| crystal | space group | case | theory | remark | result | lab value |
|---|---|---|---|---|---|---|
| C6Cl4O2 | P21/c | +1.5% biaxial strain in the (001) plane, other dimensions held | r2SCAN+D3(BJ) | doubtful | orientationally averaged effective hole mass (harmonic average) 2.883 m_0 | - |
| rhombohedral InF$_{3}$ | R-3c | -3% biaxial (0001) strain at constant perpendicular cell length | GGA-PBEsol | doubtful | orientationally averaged effective hole mass (harmonic average) 2.995 m_0 | - |
| C₁₂H₈AgN₅O₃ | C2 | P = 4.5 GPa | SOGGA11 | doubtful | orientationally averaged effective hole mass (harmonic average) 4.224 m_0 | - |
| cubic La$_{3}$Li$_{3}$Bi$_{4}$ | I-43d | - | r²SCAN | - | orientationally averaged effective hole mass (harmonic average) 0.399 m_0 | - |
| hexagonal YIn$_{3}$C$_{3}$ | P6$_{3}$/mmc | - | GGA-PBEsol | - | orientationally averaged effective hole mass (harmonic average) 0.164 m_0; Hill-averaged shear modulus G$_{H}$ 81.33 GPa; Young's modulus E in the Hill approximation 199.7 GPa; single-crystal elastic constant C11 262.9 GPa; single-crystal elastic constant C12 88.49 GPa | - |
| orthorhombic In$_{4}$GaScN$_{6}$ | Pmm2 | - | GGA-PBEsol | - | orientationally averaged effective hole mass (harmonic average) 0.235 m_0 | - |
| CClN | Pmmn | at 1.5 GPa | TASK | doubtful | orientationally averaged effective hole mass (harmonic average) 3.746 m_0 | - |
| trigonal Ag$_{3}$AlGa$_{2}$S$_{6}$ | P31c | uniaxial strain ∥ [11-20]: +0.8% | GGA-PBEsol | doubtful | orientationally averaged effective hole mass (harmonic average) 0.578 m_0 | - |
| C12H14N4O6Zn | P-1 | at 0.5 GPa | HSE06+D3(BJ) | doubtful | orientationally averaged effective hole mass (harmonic average) 3.355 m_0 | - |
| rhombohedral Ag$_{2}$TiBr$_{6}$ | R-3 | - | rev-vdW-DF2 | doubtful | orientationally averaged effective hole mass (harmonic average) 1.385 m_0 | - |
| tetragonal Rb$_{2}$CaMgAs$_{2}$ | P-4m2 | - | GGA-PBEsol | doubtful | orientationally averaged effective hole mass (harmonic average) 1.732 m_0 | - |
| α-AgGaO$_{2}$ | R-3m | uniaxial strain ∥ [0001]: +0.8% | DFT-LDA | doubtful | orientationally averaged effective hole mass (harmonic average) 0.608 m_0 | - |
| C14H18Au2Cl4N2 | C2/m | +1.5% biaxial strain in the (001) plane | r2SCAN+D3(BJ) | doubtful | orientationally averaged effective hole mass (harmonic average) 1.638 m_0 | - |
| rhombohedral C$_{4}$Cl$_{3}$CoO$_{4}$Ge | R3 | - | LDA+U | doubtful | orientationally averaged effective hole mass (harmonic average) 8.890 m_0 | - |
| orthorhombic Al$_{4}$GaNP$_{4}$ | Imm2 | uniaxial strain ∥ [001]: +2% | PBEsol+D3(BJ) | - | orientationally averaged effective hole mass (harmonic average) 0.427 m_0 | - |
| tetragonal Cs$_{2}$AuH$_{5}$ | I4mm | (001) plane strained biaxially by -2% | r²SCAN | - | orientationally averaged effective hole mass (harmonic average) 1.389 m_0; E$_{strained}$ − E$_{unstrained}$ 0.994 meV per atom; average in-plane normal stress (+ tensile, − compressive) -0.348 GPa | - |
| orthorhombic LiCuZnHfS$_{4}$ | P222 | - | r²SCAN | - | orientationally averaged effective hole mass (harmonic average) 1.451 m_0 | - |
| Ga3Al2P4As | R3m | +1.5% biaxial strain in the (0001) plane | r²SCAN | - | orientationally averaged effective hole mass (harmonic average) 0.260 m_0 | - |
| trigonal Sr$_{3}$Al$_{3}$Ge$_{2}$TaO$_{14}$ | P321 | keeping the Sr$_{3}$Ga$_{3}$Ge$_{2}$TaO$_{14}$ lattice | r2SCAN-L | doubtful | orientationally averaged effective hole mass (harmonic average) 3.078 m_0 | - |
| monoclinic PbGe$_{3}$O$_{8}$ | C2/m | uniaxial strain ∥ [010]: -1.6% | SCAN | - | orientationally averaged effective hole mass (harmonic average) 1.457 m_0 | - |
| hexagonal ZnTe | P6$_{4}$22 | (11-20) plane strained biaxially by -2.4% | WC | - | orientationally averaged effective hole mass (harmonic average) 0.113 m_0; E$_{strained}$ − E$_{unstrained}$ 9.502 meV per atom; average in-plane normal stress (+ tensile, − compressive) -2.452 GPa | unstrained ZnTe (F-43m): hole mass 0.65 m_e (298 K) |
| orthorhombic MoW$_{3}$S$_{8}$ | Imm2 | uniaxial strain ∥ [100]: -1.5% | GFN1-xTB (tight binding) | - | orientationally averaged effective hole mass (harmonic average) 1.011 m_0 | - |
| TiNBr | R-3m | +1.5% biaxial strain in the (0001) plane | r2SCAN+D3(BJ) | - | orientationally averaged effective hole mass (harmonic average) 1.371 m_0; E$_{strained}$ − E$_{unstrained}$ 4.845 meV per atom; average in-plane normal stress (+ tensile, − compressive) 3.270 GPa | - |
| tetragonal CaLiBi | P4/nmm | - | OFR2 | - | orientationally averaged effective hole mass (harmonic average) 0.205 m_0 | - |
| CoTeCl | C2/m | - | DFT-LDA | doubtful | orientationally averaged effective hole mass (harmonic average) 1.959 m_0 | - |
| elpasolite Cs$_{2}$NaInBr$_{6}$ | - | - | GGA-PBEsol | doubtful | orientationally averaged effective hole mass (harmonic average) 1.194 m_0 | - |
| O<sub>2</sub>PbS<sub>2</sub>SrZn<sub>2</sub> | P3m1 | - | vdW-DF-cx | - | orientationally averaged effective hole mass (harmonic average) 1.357 m_0 | - |
| monoclinic Rb$_{2}$TeBr$_{2}$Cl$_{2}$I$_{2}$ | C2/m | uniaxial strain ∥ [010]: -3% | GGA-PBEsol | - | orientationally averaged effective hole mass (harmonic average) 1.087 m_0; E$_{strained}$ − E$_{unstrained}$ 1.125 meV per atom; uniaxial stress (tension positive) -0.295 GPa | - |
| hexagonal CsCuSe | P6$_{3}$/mmc | - | TASK | - | orientationally averaged effective hole mass (harmonic average) 0.325 m_0 | - |
| trigonal Ga$_{5}$Al$_{3}$Se$_{7}$S | P3m1 | under 1.5 GPa pressure | r2SCAN+D3(BJ) | - | orientationally averaged effective hole mass (harmonic average) 0.483 m_0 | - |
| tetragonal FeGaAl | I4mm | - | r2SCAN+rVV10 | doubtful: the gap is so narrow that the bands may be inverted | orientationally averaged effective hole mass (harmonic average) 0.237 m_0 | - |
| C12H16CdN2S8 | C2/m | +1.6% biaxial strain in the (010) plane, other dimensions held | DFT-LDA | doubtful | orientationally averaged effective hole mass (harmonic average) 3.139 m_0 | - |